First-principles data

r2SCAN predicts that an O vacancy (charge +2) in amorphous InGaZnO4 of low density (4.75 g/cm³) (remark: not checked against measurements; a learned potential made the glass; without the cell's charged background, about 0.2 eV higher per unit of positive charge; with the core hole its sign may differ; some sites aren't minima in HSE06; some sites include a lasting rearrangement of the glass) has a mean of 31 per-site averages of the initial-state O 1s XPS binding energy shift for oxygen within 4 Å of the defect, with respect to the same atoms in its absence of 0.28 eV, an initial-state chemical shift of the O 1s binding energy (average for neighbouring O atoms up to 4 Å from the defect, relative to their own defect-free values, lower end of the range over 31 sites) of -0.05 eV and an initial-state ΔE_B(O 1s) (mean for the defect's O neighbors within 4 Å, referenced to the same atoms in the defect-free cell, highest of 31 sites) of 0.68 eV.